compound  symmetry  system  functional  remark  result  measured
Zn2Hg2SeTe3  Pm, #6  chlorine at the selenium position (site 1 of 2), substituted fraction x = 1/4  PBEsol  -  theoretical E_gap (HOMO-LUMO) 0.000 eV  -
FeMnGe  Pmmn, #59  cobalt at the iron position, substituted fraction x = 1/8  r²SCAN  -  ΔE_sub 0.05 eV  -
BSe  R3m, #160  sheet, 1-layer  rVV10  -  cleavage energy E_cl 0.36 J m-2  -
GaCoFe  I4mm, #107  (100) slab, 5.7-Å-thick slab  HSE12s  -  DOS near E_F (about ±0.2 eV) 0.188 states/eV per atom; max. atomic spin moment m_s 3.273 μB  -
HfCoGe  Pnma  (001) surface, 7.1 Å film  PBEsol  -  surface formation energy 2.66 J m-2  -
PbTl2I4  C2/m, #12  -  PBEsol  -  polycrystalline shear modulus in the Voigt-Reuss-Hill approximation 3.54 GPa; Hill-averaged Young's modulus 9.48 GPa; Poisson's ratio ν_H in the Hill approximation 0.337; isotropic aggregate V_P 1.517 km/s; speed of sound (shear waves, polycrystal) 0.752 km/s  -
BiMgBaH  P4/nmm, #129  -  r²SCAN+D3(BJ)  doubtful  electron band mass 0.33 m₀  -
AlBiO3  -  (001) film, slab thickness of about 10 Å, indexed in the ordered cell, Bi atoms nearest the surface replaced with Y  mBEEF  -  VBM depth below vacuum 6.07 eV  -
ScSrSb  P4/nmm, #129  (100) slab, 6.8-Å-thick slab  r²SCAN  -  mean distance to the closest neighbouring atom 3.109 Å; slab thickness between the outermost nuclei 4.887 Å; shortest interatomic distance 2.892 Å  -
Ti6Pb2O  P-3m1  Mn substituting for Pb, 1 in 6  r²SCAN  -  ΔE_sub 0.48 eV  -
CaLiSb  Pnma, #62  cadmium at the lithium position, substituted fraction x = 1/8  vdW-DF  doubtful  total spin moment m_s of the cell 0.214 μB; max. atomic spin moment m_s 0.033 μB  -
MnCaSrSe3  Cmcm, #63  -  TASK  not the ground state  max. atomic spin moment m_s 4.373 μB  -
VNbHf2N4  Cm, #8  neutral nitrogen vacancy (next to 4 Hf, 1 Nb and 1 V), supercell of 32 atoms  r²SCAN+SOC  -  DOS near E_F (about ±0.4 eV) 0.290 states/eV per atom  -
AgAuZr2  P4/mmm, #123  (110) slab, 6.5-Å-thick slab  WC  -  work function φ 3.83 eV  -
Sb6Se4Te5  P-1  neutral H interstitial, 30-atom cell, from the pure elements  HSE06+D3(BJ)  doubtful: it includes the strain energy of another functional's geometry  formation energy 0.92 eV  -
GeSeTe  P3m1, #156  -  r²SCAN+D3(BJ)  -  lattice parameter along the a axis 3.688 Å; c 6.495 Å; mass density 6.061 g cm⁻³; mean distance to the closest neighbouring atom 2.654 Å; average layer-to-layer distance 6.495 Å  GeSeTe (α): density = 5.6 g/cm³
Co3NiAu2Cu2N2  Fmmm  -  SevenNet-0 (machine-learned potential)  -  polycrystalline shear modulus in the Voigt-Reuss-Hill approximation 38.51 GPa; Hill-averaged Young's modulus 105.4 GPa; largest normal-mode wavenumber at the simulation cell's Brillouin-zone center 466.7 cm⁻¹; ΔH_mix relative to Ni2AuCuN (P4/mmm) and Co2AuCuN (P4/mmm) -4.266 meV per atom; Poisson's ratio ν_H in the Hill approximation 0.369; isotropic aggregate V_P 4.069 km/s  -
Cu3Au-type Ir3Ti  -  -  MS-B86bl  -  DOS near E_F (about ±0.4 eV) 0.696 states/eV per atom  -
GaIr7  Fm-3m, #225  neutral carbon interstitial defect, supercell of 32 atoms  r²SCAN+rVV10  -  DOS near E_F (about ±0.4 eV) 0.754 states/eV per atom  -
Ti2CN  P-1, #2  oxygen at the carbon position (site 1 of 2), substituted fraction x = 1/6  HSE06  -  DOS near E_F (about ±0.4 eV) 0.281 states/eV per atom  -
Al6Au3Sr2  P-62m, #189  (10-10) slab, 20.6-Å-thick slab  PET-OMAD-S (machine-learned potential)  -  surface formation energy 0.96 J m-2  -
IrKCs2F6  Fm-3m, #225  (110) slab, 12.8-Å-thick slab  r²SCAN  -  surface formation energy 0.40 J m-2  -
GaAgMgCa  F-43m, #216  (110) slab, 4.9-Å-thick slab  r²SCAN+SOC  -  DOS near E_F (about ±0.2 eV) 0.422 states/eV per atom  -
Mg2SiGeP2As2  C2, #5  -  HSE06  -  ΔE_f -0.41 eV/atom  -